Computed values

compound	symmetry	functional	lowest optical phonon frequency at Γ (imaginary shown as negative) [cm⁻¹]
BaSr2Cu	R-3m	SevenNet-l3i5 (machine-learned potential)	39.88